Within r²SCAN, La3Mg4Ir4 (space group Immm) is found to have a Fermi-level density of states g(E_F) in the presence of SOC of 0.40 per eV per atom and a SOC-corrected cohesive energy of 4.52 eV per atom.

Ca3Ag2Sn2P4 (space group P-3m1) was studied in r2SCAN+rVV10, where its Fermi-level density of states g(E_F) in the presence of SOC equals 0.10 per eV per atom.

Bi25O35(AsO4) (space group P1) was studied in r²SCAN, where its Fermi-level density of states g(E_F) in the presence of SOC equals 0.18 per eV per atom.

Within r²SCAN, ScTaPd6 (space group P4/mmm) is found to have a Fermi-level density of states g(E_F) in the presence of SOC of 0.26 per eV per atom.

Within r²SCAN, Ti2FeNiPt2Ga2 (space group P-4m2, No. 115) is found to have a Fermi-level density of states g(E_F) in the presence of SOC of 0.48 per eV per atom.

Within r²SCAN, Ti2IrAl (space group F-43m, No. 216) is found to have a Fermi-level density of states g(E_F) in the presence of SOC of 0.55 per eV per atom and a SOC-corrected cohesive energy of 5.60 eV per atom.

Within r²SCAN, CaYPtGa (space group Amm2, No. 38) is found to have a Fermi-level density of states g(E_F) in the presence of SOC of 0.65 per eV per atom.

WPt5 (space group Cmmm) was studied in r²SCAN, where its Fermi-level density of states g(E_F) in the presence of SOC equals 0.82 per eV per atom and its SOC-corrected cohesive energy equals 5.74 eV per atom.

Sr2Ir2Zn3 (space group C2/m) was studied in r²SCAN, where its Fermi-level density of states g(E_F) in the presence of SOC equals 0.45 per eV per atom.

Ni5In3Sn2 (space group Cmcm) was studied in r²SCAN, where its Fermi-level density of states g(E_F) in the presence of SOC equals 0.40 per eV per atom.

Au2SnSb (space group R-3m, No. 166) was studied in r²SCAN, where its Fermi-level density of states g(E_F) in the presence of SOC equals 0.45 per eV per atom.

TaSeS2 (space group Pnma, No. 62) was studied in r²SCAN, where its Fermi-level density of states g(E_F) in the presence of SOC equals 0.17 per eV per atom.

V4W4Mo3 (space group C2/m, No. 12) was studied in r²SCAN, where its Fermi-level density of states g(E_F) in the presence of SOC equals 0.53 per eV per atom.

Within r²SCAN, La8RhAu5 (space group I-4, No. 82) is found to have a Fermi-level density of states g(E_F) in the presence of SOC of 1.15 per eV per atom.

Sr2Ag3Sn2 (space group C2/m, No. 12) was studied in r²SCAN, where its Fermi-level density of states g(E_F) in the presence of SOC equals 0.24 per eV per atom.

Within r²SCAN, Ti3Ir2Si3 (space group Cmcm, No. 63) is found to have a Fermi-level density of states g(E_F) in the presence of SOC of 0.60 per eV per atom and a SOC-corrected cohesive energy of 6.00 eV per atom.